Simulation summary

According to r²SCAN, MgMnTeO₆ (space group #149) (remark: not the ground state) has a lowest zone-center optical phonon frequency (negative if imaginary) of 182.5 cm^-1.

According to HSE12s+SOC, platinum diantimonide (PtSb₂) (space group #225) has a lowest zone-center optical phonon frequency (negative if imaginary) of 109.7 cm^-1.

At the PET-OMat-S (machine-learned potential) level, Na2InGaH4 (space group Amm2) (+0.8% uniaxial strain along [001]) shows a lowest zone-center optical phonon frequency (negative if imaginary) of 46.46 cm^-1.

According to LDA, TiAs (space group P-6m2) (-2% biaxial strain in the (0001) plane) has a lowest zone-center optical phonon frequency (negative if imaginary) of 259.4 cm^-1.